DFT-r2SCAN predicts that Tl2AgAlF6 [Fm-3m] has an electron effective mass for density of states calculations of 1.3 m_e, a conduction-band effective DOS at 300 K of 3.6e+19 cm⁻³, a ΔE to next CB of 1.30 eV, a mh of 11 m_e, a DOS effective mass m*_DOS (holes) of 26 m_e and a NV (300 K) of 3.4e+21 cm⁻³.
DFT-r2SCAN predicts that V3Ga2Al [Cmmm] has a main component Vzz of the EFG tensor at Ga of -6.16 ×10²¹ V/m², an EFG asymmetry (Ga) of 0.08, a modulus of the gallium nuclear quadrupole coupling e²Qq/h of 25.5 MHz, a highest nuclear quadrupole resonance frequency of gallium of 12.8 MHz, a main component Vzz of the EFG tensor at Al of -2.21 ×10²¹ V/m² and an EFG asymmetry (Al) of 0.12.
r2SCAN+rVV10 shifted to the HSE06 gap gives Mg(H2PO4)2·2H2O [P21/c, #14] a lowest photon energy with direct absorption coefficient α_dir ≥ 1 μm⁻¹ of 8.53 eV, a calculated optical absorption onset relative to Eg of 0.87 eV, a lowest photon energy with direct absorption coefficient α_dir ≥ 10 μm⁻¹ of 9.29 eV, an α_dir(589 nm) of 0.00 per μm and an ideal solar cell efficiency η (thickness L = 0.5 μm, direct absorption) of 0.0 %.
r2SCAN shifted to the HSE06 gap predicts that Y2Ba2Ge4O13 [C2/c, #15] has an index of refraction at 29° to the a-axis for a wavelength of 589 nm of 1.80, a refractive index at 589 nm at 14° to the c axis of 1.82 and a refractive index along the b axis at 589 nm of 1.84.
DFT-r2SCAN gives Cu3NiZr2Si4 [P-4m2, #115] a main component Vzz of the EFG tensor at Zr of 2.08 ×10²¹ V/m², an EFG asymmetry (Zr) of 0.16, a modulus of the zirconium nuclear quadrupole coupling e²Qq/h of 8.84 MHz, a highest nuclear quadrupole resonance frequency of zirconium of 2.64 MHz, a main component Vzz of the EFG tensor at Ni of 0.31 ×10²¹ V/m² and an EFG asymmetry (Ni) of 0.00.
DFT-r2SCAN gives AlPd8Mn2 [C2/m, #12] a net magnetic moment μ of 0.00 μB/atom.
r2SCAN shifted to the HSE06 gap predicts that LuTl2KF6 [I4/m, #87] has a lowest photon energy with direct absorption coefficient α_dir ≥ 1 μm⁻¹ of 5.38 eV, a calculated optical absorption onset relative to Eg of 0.02 eV, a lowest photon energy with direct absorption coefficient α_dir ≥ 10 μm⁻¹ of 6.03 eV, an α_dir(589 nm) of 0.00 per μm and an ideal solar cell efficiency η (thickness L = 0.5 μm, direct absorption) of 0.0 %.
DFT-r2SCAN predicts that VRhGa [P-62m] has an occupation n_4p per Ga atom of 2.4 and a Ga 4p-band center vs. EF (occupied states) of -3.70 eV.
DFT-r2SCAN predicts that AlGaPd [F-43m, #216] has a B0 of 119 GPa.
DFT-r2SCAN gives La3Ni13B2 [P6/mmm] a net magnetic moment μ of 0.00 μB/atom.
DFT-r2SCAN predicts that HfSr4N4 [P-1, #2] has a K/G of 2.22, a longitudinal acoustic velocity of 4.70 km/s, a shear sound velocity of 2.49 km/s, an average elastic wave velocity vm of 2.79 km/s, a θD of 308 K and a minimal lattice thermal conductivity (k_min) of 0.74 W/m·K.
DFT-r2SCAN predicts that CeCu6O8Br [Fm-3m] has a CIE L* of 58, a colour parameter a* of 1, a CIELAB b* of 1 and a metric chroma C*ab of 2.
DFT-HSE06 gives Na2B12H12 [P21/c, #14] a calculated min. direct gap of 6.83 eV and a bandgap calculated with spin–orbit coupling (SOC) of 6.76 eV.
DFT-r2SCAN gives SnVNb6 [Pm-3, #200] a B0 of 171 GPa.
DFT-r2SCAN gives AgPt6Fe [P4/mmm, #123] a net magnetic moment μ of 0.61 μB/atom.
DFT-r2SCAN gives ZrY4N5 [I4/m, #87] a plasma energy of 3.94 eV, a Fermi-surface rms average of vF of 7.55 ×10⁵ m/s, a λ × ρ0 of 24.3 ×10⁻¹⁶ Ω m², a lowest plasma frequency ωp of 3.80 eV, a largest principal plasma frequency of 4.20 eV and an electrical resistivity times electron mean free path (ρ·λ) for transport along the best axis of 21.5 ×10⁻¹⁶ Ω m².